Calculated properties

B6 Co20 Mn3 (Fm3̄m, no. 225), 600 K
functional: DFT (r2SCAN)
upper cut-off frequency enclosing 50% of the integrated spectral thermal conductivity κ(ω): 74 cm-1
upper cut-off frequency enclosing 90% of the integrated spectral thermal conductivity κ(ω): 169 cm-1

dissakisite-(La) (CaLaMgAl₂Si₃O₁₂(OH)), 300 K
functional: DFT (r2SCAN)
size of cubic forces relative to harmonic forces in per cent for classical thermal motion: 14
percentage of the inverse lifetime of heat-carrying phonons due to four-phonon collisions: 10
coherences' conductivity κ_C as a percentage of total lattice thermal conductivity: 22

Pt1 Ta1 Te5 (Cmcm, no. 63)
functional: r²SCAN with spin–orbit coupling
remark: The undoped crystal's own electrons and holes change the coefficient by 10 μV/K or more up to 10²¹ per cm³ at 300 K, up to 10²¹ at 600 K and up to 10²¹ at 900 K, and the second set's often at heavier doping and lower temperature too. Those values, of which some even have their sign reversed, hang on the overlap, and on giving electrons and holes the same relaxation time. r2SCAN can close a real gap
intrinsic Seebeck coefficient at 300 K: 4 μV K⁻¹
intrinsic Seebeck coefficient at 600 K: 7 μV K⁻¹
intrinsic Seebeck coefficient at 900 K: 9 μV K⁻¹

Ca1 O6 Ru1 Sr2 (I4/m, no. 87)
functional: DFT (r2SCAN)
remark: has imaginary modes; without LO-TO splitting
top zone-centre optical mode: 752 cm-1

Cu2MgSiSe3S (Cm)
functional: DFT (r2SCAN)
high-frequency relative permittivity: 6.88
ionic dielectric constant: 2.14
refractive index: 2.62
birefringence magnitude: 0.134
R (below E_g): 0.201
electronic polarizability: 26.6 Å³ per formula unit

Er₂(SeO₃)₃ (erbium(III) selenite) (P1̄, no. 2), 300 K
functional: DFT (r2SCAN)
median mean free path of heat carriers: 28 nm
median group velocity v_g of the heat carriers: 2.3 km/s
median lifetime of the phonons responsible for heat conduction: 9.0 ps

Al1 Cu1 Se4 Zn2 (I4̄2m, no. 121)
functional: DFT (r2SCAN)
frequency of the strongest IR mode: 350 cm-1
integrated IR intensity (strongest peak): 628 km/mol
summed IR intensity ΣI_IR: 1650 km/mol
highest polar LO phonon frequency: 370 cm-1

Fe1 O8 P2 Sn1 (P2₁/m, no. 11), 600 K
functional: r²SCAN+U
median mean free path of heat carriers: 22 nm
median group velocity v_g of the heat carriers: 2.9 km/s
median lifetime of the phonons responsible for heat conduction: 6.9 ps